Simulation summary

RbV4O8 (space group Cm) / PBE+U / net magnetization 0.4 μ_B/atom